At the HSE06-D3(BJ)//r2SCAN+rVV10 level, the reaction O-AlMe2* + N2H4 → O-AlMe(NHNH2)* + CH4 (co-reactant's ligand exchange; following O-H* + AlMe3 → O-AlMe2* + CH4; the grafted Al is bonded to one O and one OH of the surface) on α-cristobalite SiO2(101) surface with a single-silanol density of 4.9 nm⁻² (periodic surface cell, 1.63 nm²) (remark: r2SCAN+rVV10 missed its lab check on barriers) shows an activation energy with respect to the adsorbed reactant of 0.96 eV, a relative energy of the transition state (zero = separated reactants) of -0.19 eV and a reverse reaction barrier relative to the adsorbed product state of 0.49 eV.
According to optB88-vdW//rev-vdW-DF2, the reaction COOH* → CO2* + H* on Si-terminated tetragonal WSi2(112) (remark: not checked against measurements) has a ΔE of reaction with adsorbates at infinite separation of -0.91 eV.